{"formula": "WTaAl6", "sg": "C2/m", "xc": "DFT (PBE)", "density of states within about 0.2 eV of the Fermi level [states/eV per atom]": 0.406}
{"formula": "Ta2VSi6", "sg": "C222", "case": "-3% biaxial strain in the (001) plane", "xc": "DFT (PBE)", "density of states within about 0.2 eV of the Fermi level [states/eV per atom]": 0.430, "energy relative to the unstrained cell [meV/atom]": 34.87, "mean in-plane stress, positive in tension [GPa]": -13.71}
{"formula": "IrRhAl2", "sg": "P4/mmm", "case": "(001) biaxial strain, ε = +1%", "xc": "DFT (PBEsol)", "density of states within about 0.2 eV of the Fermi level [states/eV per atom]": 0.282, "mean Fermi velocity [10⁵ m/s]": 4.395, "energy relative to the unstrained cell [meV/atom]": 3.047, "mean in-plane stress, positive in tension [GPa]": 3.768}
{"formula": "TaNbCN", "sg": "P3m1", "case": "-1.5% uniaxial strain along [0001]", "xc": "DFT (PBEsol)", "density of states within about 0.2 eV of the Fermi level [states/eV per atom]": 0.632, "mean Fermi velocity [10⁵ m/s]": 3.722, "energy relative to the unstrained cell [meV/atom]": 2.241, "uniaxial stress, positive in tension [GPa]": -2.696}
{"formula": "SbO2", "sg": "I4_1/amd", "xc": "DFT (PBEsol)", "density of states within about 0.2 eV of the Fermi level [states/eV per atom]": 0.230}
{"formula": "ordered CuSe0.5Te0.5", "sg": "P-6m2", "case": "-0.8% strain applied along the [0001] axis", "xc": "r2SCAN meta-GGA", "density of states within about 0.2 eV of the Fermi level [states/eV per atom]": 0.572, "mean Fermi velocity [10⁵ m/s]": 6.387, "energy relative to the unstrained cell [meV/atom]": 0.107, "uniaxial stress, positive in tension [GPa]": -0.353}
{"formula": "BaLaFe2O6", "sg": "Fm-3m", "xc": "DFT (PBE)", "density of states within about 0.2 eV of the Fermi level [states/eV per atom]": 0.313, "spin polarisation near the Fermi level [%]": -46.05, "largest spin moment on one atom [μB]": 2.724}
{"formula": "TiTaNbN3", "sg": "P3m1", "xc": "r2SCAN meta-GGA", "density of states within about 0.2 eV of the Fermi level [states/eV per atom]": 0.415}
{"formula": "V2CN", "sg": "P4/mmm", "case": "-1.6% biaxial strain in the (110) plane", "xc": "DFT (PBE)", "density of states within about 0.2 eV of the Fermi level [states/eV per atom]": 0.649, "mean Fermi velocity [10⁵ m/s]": 4.595, "energy relative to the unstrained cell [meV/atom]": 10.77, "mean in-plane stress, positive in tension [GPa]": -12.73}
{"formula": "TaW5", "sg": "P2/m", "xc": "r2SCAN+rVV10", "density of states within about 0.2 eV of the Fermi level [states/eV per atom]": 0.335}
{"formula": "Ti2W5", "sg": "Fmmm", "case": "-1% uniaxial strain along [100]", "xc": "r2SCAN meta-GGA", "density of states within about 0.2 eV of the Fermi level [states/eV per atom]": 0.780}
{"formula": "monoclinic CoGe", "sg": "C2/m", "case": "(001) biaxial strain, ε = +4.5%", "xc": "DFT (PBE)", "density of states within about 0.2 eV of the Fermi level [states/eV per atom]": 0.777, "energy relative to the unstrained cell [meV/atom]": 44.22, "mean in-plane stress, positive in tension [GPa]": 10.79}
{"formula": "Sn2AsI", "sg": "Pmc21", "case": "-2.4% uniaxial strain along [001], other dimensions held", "xc": "rev-vdW-DF2", "density of states within about 0.2 eV of the Fermi level [states/eV per atom]": 0.209, "energy relative to the unstrained cell [meV/atom]": 2.037, "uniaxial stress, positive in tension [GPa]": -0.891}
{"formula": "Ni3Sb", "sg": "Pmmn", "case": "-2% strain applied along the [001] axis", "xc": "DFT (PBE)", "density of states within about 0.2 eV of the Fermi level [states/eV per atom]": 0.779, "energy relative to the unstrained cell [meV/atom]": 2.459, "uniaxial stress, positive in tension [GPa]": -2.719}
{"formula": "Co4Al3Si", "sg": "R3", "case": "(0001) biaxial strain, ε = +1.6%", "xc": "r2SCAN meta-GGA", "density of states within about 0.2 eV of the Fermi level [states/eV per atom]": 0.682, "spin polarisation near the Fermi level [%]": -47.28, "largest spin moment on one atom [μB]": 0.848}
{"formula": "Nb3Mo2CN4", "sg": "Amm2", "case": "ε_biax = +1.5% in the (001) plane, all other strains zero", "xc": "DFT (PBE)", "density of states within about 0.2 eV of the Fermi level [states/eV per atom]": 0.224, "energy relative to the unstrained cell [meV/atom]": 11.81, "mean in-plane stress, positive in tension [GPa]": 11.74}